Computed values

| compound | system | functional | remark | Em of the substitutional F–Ir vacancy pair along [-101] [eV] | Em of the substitutional F–Ir vacancy pair along [1-21] [eV] |
|---|---|---|---|---|---|
| F diffusion along the coincidence interface of Ir(111) with Ti-terminated TiN(111) | matched at 16:13 surface cells, rotated by 13.9°, TiN strained by 0.8% and 0.8% | DFT (PBEsol) | the same calculation in r2SCAN missed its lab check; an idealized interface; metastable, as the host can rebuild around the defect | 3.05 | 3.05 |
| F diffusion along the coincident-site Ir(111)/SiO2(0001) heterointerface (O-terminated α-quartz SiO2) | matched at 13:4 surface cells, rotated by 13.9°, SiO2 strained by -0.4% and -0.4% | RPBE | the same calculation in r2SCAN missed its lab check; an idealized interface | 3.13 | 3.13 |